Calculations on Si2H6/CoSi2(111) (Si termination, CH2CHCH2 precoverage 6.3 nm⁻²) (lateral cell area: 1.12 nm²) with rev-vdW-DF2 (remark: the surface itself rearranges; the search may have missed a lower arrangement of the layer) yield a total net Bader charge summed over the adsorbate atoms of 0.01 e, an adsorption-induced work function shift Δφ of 0.03 eV and a highest adsorbate normal-mode frequency (harmonic approximation) of 2192 cm⁻¹. With r2SCAN, we obtain for Ti on Al's site paired with one Al vacancy in tetragonal Al3Ti [I4/mmm, #139] (Al3Ti-type structure) (remark: this method missed its lab check on diffusion in compounds; its lowest form is Ti vacancy plus 2 × Ti on Al's site; uses lower magnetic states in which it wasn't relaxed) an effective defect formation energy in the stoichiometric compound at 300 °C of 3.30 eV. With DD-RSH-CAM, we obtain for interstitial Ti in c-In2O3 (remark: a lower state may be missing; this method missed its lab check on levels) a PL band width W(300 K) for hole capture by the +3 state of 0.77 eV. Calculations on the C40 VSi2(0001) / 7 atomic planes of N-terminated rock-salt TiN(111) / C40 VSi2(0001) junction (stack listed bottom to top, 3:7:3 surface unit cells, maximum strain 0.6%, twist between close-packed rows of successive crystals 18° then 18°) with r2SCAN + Landauer transport (remark: this method missed its lab check on sharp joins of pure metals; an idealized interface; its magnetic state is unsure; a lower structure may exist) yield a Sharvin-corrected specific resistance of 8.63 fΩ m², an electron reflection coefficient R (mean) of 77.2 % and a Landauer conductance divided by cross-sectional area of 0.08949 ×10¹⁵ S/m².